Simulation summary

Calculations on Ge4NbWN8 in Pmma, orthorhombic with r²SCAN yield an enthalpy of formation of -0.4 eV atom⁻¹. With r²SCAN, we obtain for Te2Se in P21212 an enthalpy of formation of 0.0 eV atom⁻¹. Calculations on RhNiY2 in Fm-3m, cubic with PBEsol yield an enthalpy of formation of -0.6 eV atom⁻¹. With HSE06, we obtain for IrPTe in P2_13, cubic an enthalpy of formation of -0.7 eV atom⁻¹.